DFT results

According to r²SCAN, an O atom (neighbours Ga at 1.88 Å (which has 5 O), In at 2.18 Å (5 O), In at 2.31 Å (7 O); 2.91 Å from the defect) at an O vacancy holding two H (charge 0; as two H on metals; the missing O was bonded to 3 In and 1 Zn; nearest metals In at 2.1 Å, In at 2.2 Å, Zn at 2.3 Å, In at 3.1 Å and In at 3.2 Å) in In-Ga-Zn oxide (amorphous, 10:1:1 metal atomic ratio) (remark: such values missed their lab check; a learned potential made the glass) has a quadrupole coupling C_Q of ¹⁷O of 3.84 MHz and a field-gradient asymmetry η of 0.24. According to HSE06 on r2SCAN geometries, an O atom (bonded to 3 In and 1 Ga; 3.27 Å from the defect) at interstitial H (charge +1; as a hydroxyl; nearest metals Zn at 2.6 Å, Ga at 2.7 Å, In at 2.7 Å, Zn at 2.7 Å and Zn at 2.8 Å) in InGaZnO₄ quenched into the amorphous state at 270 K ps⁻¹ (remark: such values missed their lab check; a learned potential made the glass) has a quadrupole coupling C_Q of ¹⁷O of 2.40 MHz. At the r2SCAN with semicore states level, an O atom (bonded to 1 In and 3 Zn at 1.98 to 2.20 Å) in amorphous In-Ga-Zn oxide (In:Ga:Zn = 3:1:2) (defect-free, quenched sample 3) (remark: such values missed their lab check; a learned potential made the glass) shows a quadrupole coupling C_Q of ¹⁷O of -3.15 MHz. According to HSE06 on r2SCAN geometries, an O atom (bonded to 2 In and 2 Zn at 2.02 to 2.20 Å) in In-Ga-Zn oxide (amorphous, 5:1:6 metal atomic ratio) (defect-free quenched configuration #4) (remark: such values missed their lab check; a learned potential made the glass) has a quadrupole coupling C_Q of ¹⁷O of -3.67 MHz. According to r²SCAN, an O atom (bonded to 1 Ga and 3 Zn; 2.63 Å from the defect) at interstitial H (charge -1; as H on metal; nearest metals Ga at 1.6 Å, Zn at 2.1 Å, In at 2.7 Å, Zn at 3.2 Å and Ga at 3.3 Å) in In-Ga-Zn oxide (amorphous, 1:3:6 metal atomic ratio) (remark: such values missed their lab check; a learned potential made the glass; usually not the lowest form at this charge; includes a lasting rearrangement of the glass; the sign means little, as η is near 1) has a quadrupole coupling C_Q of ¹⁷O of 2.51 MHz and a field-gradient asymmetry η of 0.95. According to HSE06 on r2SCAN geometries, an O atom (bonded to 3 In at 2.03 to 2.12 Å) in a-In-Ga-O (cation ratio In:Ga = 2:1) (defect-free quenched configuration #1) (remark: such values missed their lab check; a learned potential made the glass) has a quadrupole coupling C_Q of ¹⁷O of 5.35 MHz. According to r²SCAN, an O atom (bonded to 3 In and 1 Zn; 3.32 Å from the defect) at an O vacancy (charge 0; the missing O was bonded to 3 In and 1 Zn; nearest metals In at 1.7 Å, In at 1.9 Å, Zn at 2.2 Å, In at 2.7 Å and In at 3.5 Å) in In-Ga-Zn oxide (amorphous, 5:1:3 metal atomic ratio) (remark: such values missed their lab check; a learned potential made the glass) has a quadrupole coupling C_Q of ¹⁷O of -1.69 MHz and a field-gradient asymmetry η of 0.43. According to HSE06 on r2SCAN geometries, an O atom (bonded to 3 In and 1 Zn; 3.31 Å from the defect) at an O vacancy holding one H (charge -1; as H on metal; the missing O was bonded to 3 In and 1 Zn; nearest metals Zn at 1.8 Å, In at 2.2 Å, In at 2.7 Å, In at 2.8 Å and In at 3.4 Å) in amorphous In-Ga-Zn oxide (In:Ga:Zn = 2:1:1) (remark: such values missed their lab check; a learned potential made the glass; it may ionize in a larger cell; metals trap two of the electrons, and in HSE06 such forms are almost never as stable as charge +1; the sign means little, as η is near 1) has a quadrupole coupling C_Q of ¹⁷O of -3.24 MHz.